Computed values

According to DFT-PBEsol, orthorhombic Rb2PdF3Br (Amm2, no. 38) has a G_VRH of 9.38 GPa, a polycrystalline Young's modulus (Hill) of 24.04 GPa, a Poisson's ratio νH in the Hill approximation of 0.282, a longitudinal wave velocity of the polycrystalline aggregate of 2.654 km/s and a vt (polycrystal) of 1.463 km/s.
According to PET-OMat-S (machine-learned potential), SrAuZn (Imma) has a G_VRH of 19.33 GPa, a polycrystalline Young's modulus (Hill) of 51.05 GPa, a Poisson's ratio νH in the Hill approximation of 0.320, a longitudinal wave velocity of the polycrystalline aggregate of 2.966 km/s, a vt (polycrystal) of 1.525 km/s and an elastic Debye temperature θD of 178.0 K.
According to DFT-PBEsol, orthorhombic TlCuHfSe3 (Cmcm, no. 63) has a G_VRH of 25.65 GPa, a polycrystalline Young's modulus (Hill) of 64.40 GPa, a Poisson's ratio νH in the Hill approximation of 0.255, a longitudinal wave velocity of the polycrystalline aggregate of 3.056 km/s and a vt (polycrystal) of 1.752 km/s.
According to MACE-MPA-0+D3(BJ) (machine-learned potential), orthorhombic BeZnCd2SeTe3 (Amm2, no. 38) has a G_VRH of 17.61 GPa, a polycrystalline Young's modulus (Hill) of 47.49 GPa, an ω_max(Γ) of the simulation cell of 475.6 cm⁻¹, an energy relative to the composition-weighted average of Be2Cd2SeTe3 and Zn2Cd2SeTe3 in their Amm2 forms of -7.390 meV atom⁻¹, a Poisson's ratio νH in the Hill approximation of 0.348 and a longitudinal wave velocity of the polycrystalline aggregate of 3.679 km/s.
At the PET-MAD-S 1.6 (machine-learned potential) level, cubic InLaYAl (F-43m, no. 216) shows a G_VRH of 18.49 GPa, a polycrystalline Young's modulus (Hill) of 49.72 GPa, a single-crystal elastic constant C11 of 61.14 GPa, a single-crystal elastic constant C12 of 49.50 GPa, a single-crystal elastic constant C44 of 38.01 GPa and a Poisson's ratio νH in the Hill approximation of 0.345.
According to DFT-PBEsol, tetragonal MgGeBi2 (I-42d, no. 122) has a G_VRH of 11.56 GPa, a polycrystalline Young's modulus (Hill) of 31.35 GPa, a single-crystal elastic constant C11 of 48.55 GPa, a single-crystal elastic constant C12 of 31.77 GPa, a single-crystal elastic constant C13 of 31.21 GPa and a single-crystal elastic constant C33 of 42.79 GPa.
At the PET-OMAD-S (machine-learned potential) level, tetragonal BaCaLa2Au (P4/mmm, no. 123) shows a G_VRH of 19.05 GPa, a polycrystalline Young's modulus (Hill) of 48.76 GPa, a single-crystal elastic constant C11 of 92.19 GPa, a single-crystal elastic constant C12 of 28.08 GPa, a single-crystal elastic constant C13 of 11.44 GPa and a single-crystal elastic constant C33 of 58.64 GPa.
At the SevenNet-0 (machine-learned potential) level, tetragonal Ag2CdPbO4 (I-42m, no. 121) (remark: doubtful: the cell is unstable against strain in DFT) shows a G_VRH of 10.32 GPa, a polycrystalline Young's modulus (Hill) of 29.55 GPa, a single-crystal elastic constant C11 of 76.55 GPa, a single-crystal elastic constant C12 of 69.56 GPa, a single-crystal elastic constant C13 of 66.41 GPa and a single-crystal elastic constant C33 of 86.20 GPa.